{"formula": "LiYb(CO₃)₂", "sg": "C2/c", "xc": "r²SCAN", "mean Li Bader volume [Å3]": 3.0, "mean Yb Bader volume [Å3]": 12.1, "mean C Bader volume [Å3]": 3.0, "mean O Bader volume [Å3]": 13.3}
{"formula": "La2PtSn4", "sg": "Amm2", "xc": "r²SCAN", "mean La Bader volume [Å3]": 24.2, "mean Pt Bader volume [Å3]": 26.2, "mean Sn Bader volume [Å3]": 29.4}
{"formula": "BiCd₃GaO₆", "sg": "R3m", "xc": "r²SCAN", "mean Bi Bader volume [Å3]": 18.3, "mean Cd Bader volume [Å3]": 17.0, "mean Ga Bader volume [Å3]": 9.1, "mean O Bader volume [Å3]": 14.6}
{"formula": "Tb₂MnGa₆", "sg": "Fm-3m", "xc": "r²SCAN", "mean Tb Bader volume [Å3]": 17.6, "mean Mn Bader volume [Å3]": 13.6, "mean Ga Bader volume [Å3]": 19.5}
{"formula": "Ni(O₂)Cl", "sg": "P-1", "xc": "r2SCAN+U+rVV10", "mean Ni Bader volume [Å3]": 9.3, "mean Cl Bader volume [Å3]": 24.7, "mean O Bader volume [Å3]": 11.4}
{"formula": "Cs₃Bi₃PaSe₈", "sg": "R-3m", "xc": "r2SCAN+rVV10", "mean Cs Bader volume [Å3]": 38.3, "mean Bi Bader volume [Å3]": 23.9, "mean Pa Bader volume [Å3]": 21.7, "mean Se Bader volume [Å3]": 37.3}
{"formula": "Pb2USe4", "sg": "Pbam", "xc": "r2SCAN+rVV10", "mean Pb Bader volume [Å3]": 27.1, "mean U Bader volume [Å3]": 21.0, "mean Se Bader volume [Å3]": 33.7}
{"formula": "Ca₂ZrSi₄O₁₂", "sg": "P2₁/m", "xc": "r²SCAN", "mean Ca Bader volume [Å3]": 12.5, "mean Zr Bader volume [Å3]": 10.0, "mean Si Bader volume [Å3]": 2.8, "mean O Bader volume [Å3]": 17.1}
{"formula": "Cr₉Ru₄", "sg": "R-3m", "xc": "r²SCAN", "mean Cr Bader volume [Å3]": 10.7, "mean Ru Bader volume [Å3]": 16.5}
{"formula": "Ca2Fe12As7", "sg": "Pm", "xc": "r²SCAN", "mean Ca Bader volume [Å3]": 12.3, "mean Fe Bader volume [Å3]": 12.3, "mean As Bader volume [Å3]": 20.0}
{"formula": "Sm₃NiSi₂", "sg": "Pnma", "xc": "r²SCAN", "mean Sm Bader volume [Å3]": 21.1, "mean Ni Bader volume [Å3]": 18.2, "mean Si Bader volume [Å3]": 28.8}
{"formula": "RbLiTiCl₆", "sg": "P312", "xc": "r2SCAN+rVV10", "mean Rb Bader volume [Å3]": 28.4, "mean Li Bader volume [Å3]": 3.5, "mean Ti Bader volume [Å3]": 8.2, "mean Cl Bader volume [Å3]": 31.7}
{"formula": "Th₉PaO₂₀", "sg": "P-1", "xc": "r²SCAN", "mean Th Bader volume [Å3]": 17.1, "mean Pa Bader volume [Å3]": 16.8, "mean O Bader volume [Å3]": 13.3}
{"formula": "Zr₂Cu₃Ga", "sg": "Fmmm", "xc": "r²SCAN", "mean Zr Bader volume [Å3]": 14.6, "mean Cu Bader volume [Å3]": 16.0, "mean Ga Bader volume [Å3]": 17.7}
{"formula": "K₂MnPo₂", "sg": "Ibam", "xc": "r2SCAN+rVV10", "mean K Bader volume [Å3]": 24.1, "mean Mn Bader volume [Å3]": 17.1, "mean Po Bader volume [Å3]": 62.1}
{"formula": "YGaCl₄", "sg": "C2/c", "xc": "r2SCAN+rVV10", "mean Y Bader volume [Å3]": 13.9, "mean Ga Bader volume [Å3]": 28.6, "mean Cl Bader volume [Å3]": 31.7}
{"formula": "NaSrPuCl₆", "sg": "P-31c", "xc": "r2SCAN+U", "mean Na Bader volume [Å3]": 9.2, "mean Sr Bader volume [Å3]": 19.5, "mean Pu Bader volume [Å3]": 20.5, "mean Cl Bader volume [Å3]": 36.1}
{"formula": "Cu4MnS4", "sg": "I-42m", "xc": "r²SCAN", "mean Cu Bader volume [Å3]": 13.0, "mean Mn Bader volume [Å3]": 10.5, "mean S Bader volume [Å3]": 22.2}
{"formula": "Mn2Al5Ge5", "sg": "Cmcm", "xc": "r²SCAN", "mean Mn Bader volume [Å3]": 12.6, "mean Al Bader volume [Å3]": 9.4, "mean Ge Bader volume [Å3]": 24.9}
{"formula": "PbIn₂UBr₈", "sg": "P-1", "xc": "r2SCAN+U", "mean Pb Bader volume [Å3]": 26.1, "mean In Bader volume [Å3]": 33.1, "mean U Bader volume [Å3]": 20.4, "mean Br Bader volume [Å3]": 41.3}
{"formula": "TiCoRuZn", "sg": "F-43m", "xc": "r²SCAN", "mean Ti Bader volume [Å3]": 9.2, "mean Co Bader volume [Å3]": 13.5, "mean Ru Bader volume [Å3]": 18.3, "mean Zn Bader volume [Å3]": 11.6}
{"formula": "Ca₂ScSbO₆", "sg": "P2₁/m", "xc": "r²SCAN", "mean Ca Bader volume [Å3]": 11.6, "mean Sc Bader volume [Å3]": 8.2, "mean Sb Bader volume [Å3]": 8.8, "mean O Bader volume [Å3]": 13.6}
{"formula": "Ta4Pt2C", "sg": "Fd-3m", "xc": "r²SCAN", "mean Ta Bader volume [Å3]": 13.9, "mean Pt Bader volume [Å3]": 20.5, "mean C Bader volume [Å3]": 11.7}
{"formula": "Ag₅IF₄", "sg": "C2/m", "xc": "r²SCAN", "mean Ag Bader volume [Å3]": 17.5, "mean I Bader volume [Å3]": 29.5, "mean F Bader volume [Å3]": 12.1}
{"formula": "Cu₃SiS₄", "sg": "I-42m", "xc": "r²SCAN", "mean Cu Bader volume [Å3]": 13.1, "mean Si Bader volume [Å3]": 6.2, "mean S Bader volume [Å3]": 23.4}
{"formula": "Ba3(BH4)3(BO3)", "sg": "Cmc21", "xc": "r²SCAN", "mean Ba Bader volume [Å3]": 25.9, "mean H Bader volume [Å3]": 11.0, "mean B Bader volume [Å3]": 3.4, "mean O Bader volume [Å3]": 17.6}
{"formula": "Hf2NbGe", "sg": "P4/mmm", "xc": "r²SCAN", "mean Hf Bader volume [Å3]": 16.4, "mean Nb Bader volume [Å3]": 20.8, "mean Ge Bader volume [Å3]": 22.2}
{"formula": "C₃₇H₂₈O₄", "sg": "I-4", "xc": "r2SCAN+rVV10", "mean C Bader volume [Å3]": 11.7, "mean H Bader volume [Å3]": 6.3, "mean O Bader volume [Å3]": 13.6}
{"formula": "LaY₃Ag₄", "sg": "P4/mmm", "xc": "r²SCAN", "mean La Bader volume [Å3]": 25.1, "mean Y Bader volume [Å3]": 17.2, "mean Ag Bader volume [Å3]": 30.3}
{"formula": "SrRhZn", "sg": "P4/nmm", "xc": "r²SCAN", "mean Sr Bader volume [Å3]": 22.9, "mean Rh Bader volume [Å3]": 23.4, "mean Zn Bader volume [Å3]": 24.6}
{"formula": "Au₂BiSb₂", "sg": "R-3m", "xc": "r2SCAN+rVV10", "mean Au Bader volume [Å3]": 26.6, "mean Bi Bader volume [Å3]": 25.4, "mean Sb Bader volume [Å3]": 28.5}
{"formula": "Sr₂YFe₂GaO₇", "sg": "Cc", "xc": "r2SCAN+U", "mean Sr Bader volume [Å3]": 16.9, "mean Y Bader volume [Å3]": 12.5, "mean Fe Bader volume [Å3]": 10.8, "mean Ga Bader volume [Å3]": 9.4, "mean O Bader volume [Å3]": 14.7}